Computed values

HSE06+D3(BJ) gives substitutional niobium on the hafnium site (NbHf) in 1T-HfTe₂ (sublattice concentration 1/9) a density of states N(E) averaged over approximately E_F ± 0.4 eV of 0.251 states/eV per atom.
DFT-r2SCAN predicts that a neutral U vacancy in a sheet of UNI (24-atom cell) has a net spin magnetisation per cell of 10 Bohr magnetons and a maximum atom-resolved spin moment of 1.331 Bohr magnetons.
DFT-r2SCAN predicts that the (1 0 0) surface plane of orthorhombic AlBaPd₂ [Pmmn, no. 59] (8.6 Å thick film) has a surface formation energy of 0.94 J m-2.
DFT-HSE06 predicts that the (0 1 0) surface plane of orthorhombic Cu₃Ga₈Pd₂ [Cmmm, no. 65] (6.1 Å thick film) has a calculated E_gap of 0.00 eV.
DFT-PBEsol predicts that a (11-20) film of Cl₆CrRbV (about 9 Å thick, with bromine in place of the outermost chlorine) has a net magnetic moment μ of 0.67 Bohr magnetons per atom.
DFT-HSE06 gives substitutional gallium on the mercury site (GaHg) (2-fold site) in triclinic ClHg₂O [P1̄, no. 2] (sublattice concentration 1/16) (remark: doubtful: it includes the strain energy of another functional's geometry) a substitution energy E_sub of -1.12 eV.
DFT-r2SCAN gives FeCoPd4Ni10 [C2/m] a net magnetic moment μ of 0.83 Bohr magnetons per atom.
DFT-PBEsol gives hexagonal Ag₁₂Al₅Ga [P6̄2m, no. 189] a volume per atom of 16.1 Å³/atom.
MACE-MPA-0 (machine-learned potential) predicts that Zr2Pt2GeSi [R3m] has a Voigt–Reuss–Hill shear modulus of 59.57 GPa, a modulus of elasticity (Hill average) of 160.3 GPa, a C11 of 258.1 GPa, a C12 of 135.2 GPa, a C13 of 126.8 GPa and a C33 of 267.3 GPa.
DFT-r2SCAN predicts that a neutral missing cadmium atom (VCd) (site 2 of 2) in monoclinic Cd₂MgO₇Zn₄ [Cm, no. 8] (42 atoms per supercell) has a mean outward relaxation of the nearest neighbours around the defect of 0.096 Å and a maximum host-atom displacement Δr_max of 0.220 Å.
DFT (LDA) gives the (1 1 0) surface plane of cubic Cs₂F₆RbSc [Fm3̄m, no. 225] (6.6 Å thick film) a calculated lowest direct bandgap of 5.785 eV.
DFT-HSE06 gives the (1 0 0) surface plane of tetragonal GeIr₂LaSi [I4mm, no. 107] (4.1 Å thick film) a calculated E_gap of 0.00 eV.
r2SCAN+SOC gives the (0 0 1) surface plane of orthorhombic IrRu₅Ti₆ [Immm, no. 71] (6.5 Å thick film) a calculated E_gap of 0.00 eV.
PBEsol+U predicts that DyPd2Pb [Fm-3m] has a volume per atom of 19.8 Å³/atom.
DFT (LDA) gives substitutional tin on the aluminum site (SnAl) (site 1 of 5) in trigonal Al₅Ga₃N₇P [P3m1, no. 156] (sublattice concentration 1/15) (remark: doubtful: the moment doesn't fit the electron count, so bands are partly filled on this k-mesh) a net spin magnetisation per cell of 0.535 Bohr magnetons and a maximum atom-resolved spin moment of 0.103 Bohr magnetons.
r2SCAN+SOC predicts that Sr7CaSb2As2 [Immm] (close pair) has a density of states N(E) averaged over approximately E_F ± 0.4 eV of 0.457 states/eV per atom.
DFT-PBEsol predicts that the (10-11) surface of YAgSSe [R-3m] (11.2 Å film) has a surface formation energy of 0.80 J m-2.
PBEsol+SOC gives Cu substituting for W in WO3 [Pm-3m] (1 in 8) (remark: doubtful: the moment doesn't fit the electron count, so bands are partly filled on this k-mesh) a net spin magnetisation per cell of 1.815 Bohr magnetons, a maximum atom-resolved spin moment of 0.122 Bohr magnetons and a magnitude of the largest atomic orbital magnetic moment of 0.005 Bohr magnetons.
DFT-r2SCAN gives tetragonal Ga₂Pd₉Ta [P4/mmm, no. 123] a lattice constant a of 3.910 Å and a unit-cell parameter c of 11.67 Å.
WC predicts that monoclinic Se₅Tl₂ [C2/m, no. 12] (remark: doubtful: it includes the strain energy of another functional's geometry) has an enthalpy of formation of -0.11 eV per atom.
MACE-MPA-0 (machine-learned potential) gives trigonal CoCu₂Ni [P3m1, no. 156] an enthalpy of formation of 0.04 eV per atom.
DFT-HSE06 predicts that monoclinic Ag₆CsRbS₂Te₂ [Cm, no. 8] has a bulk modulus B_0 of 9 GPa.
mTASK predicts that a neutral Ti vacancy (site 1 of 2) in Ti3CoS6 [R-3] (30-atom cell) (remark: doubtful) has a spin polarization near the Fermi level of -10.36 % and a net spin magnetisation per cell of 2.067 Bohr magnetons.
mBEEF predicts that the (0 1 0) surface plane of orthorhombic AgO₈ScTe₂ [Cmmm, no. 65] (7.1 Å thick film) (remark: doubtful: it includes the strain energy of another functional's geometry) has a surface formation energy of 0.21 J m-2.
DFT-PBEsol gives Ta2Ru5As [Pbam] a minimum optical phonon frequency ω_min at the Γ point (imaginary modes negative) of 50.69 cm^-1.
HISS predicts that the (1 0 1) surface plane of tetragonal Al₅Cu [P4/mmm, no. 123] (8.2 Å thick film) has a density of states N(E) averaged over approximately E_F ± 0.2 eV of 0.344 states/eV per atom.
AM05 predicts that KAuS3 [C2/c] has a reciprocal of the direction-averaged inverse hole effective mass of 1.411 m_0.
DFT-r2SCAN gives substitutional zirconium on the rhodium site (ZrRh) in tetragonal RhSn₂ [I4/mcm, no. 140] (sublattice concentration 1/8) a density of states N(E) averaged over approximately E_F ± 0.4 eV of 0.404 states/eV per atom.
DFT-HSE06 predicts that monoclinic AgCu₃Li₄O₈Sr₄ [Pm, no. 6] has an enthalpy of mixing ΔH_mix from the P4̄m2 end members SrLiCuO₂ and SrLiAgO₂ of -5.691 meV/atom.
r2SCAN+SOC predicts that the (0 0 1) surface plane of orthorhombic InSnZr [Cmcm, no. 63] (10.4 Å thick film) (remark: doubtful) has a density of states N(E) averaged over approximately E_F ± 0.2 eV of 0.437 states/eV per atom.
DFT-PBEsol gives orthorhombic Cr₃V₂W [Cmmm, no. 65] a density of states N(E) averaged over approximately E_F ± 0.2 eV of 0.590 states/eV per atom, a Voigt–Reuss–Hill shear modulus of 103.7 GPa, a modulus of elasticity (Hill average) of 274.7 GPa, a ν_VRH of 0.324, a longitudinal wave velocity of the polycrystalline aggregate of 6.378 km s⁻¹ and a v_t (polycrystal) of 3.254 km s⁻¹.
rVV10 gives neutral interstitial copper (Cuᵢ) in monoclinic Cd₂O₆Sn₃Zn [Cm, no. 8] (24 atoms per supercell) (remark: doubtful: it relaxed to a cell whose proportions differ from the given one's by over 8%) a calculated max. energy gap near E_F of 0.237 eV and a calculated HOMO-LUMO gap of 0.000 eV.